Simulation summary

## tetragonal As3Cr3Sc [P4/nmm, tetragonal]
r2SCAN+rVV10 results
calculated energy band gap: 0.00 eV

## perovskite IrO3Sr
DFT (r2SCAN) results
shear modulus of elasticity: 64 GPa
tensile modulus: 172 GPa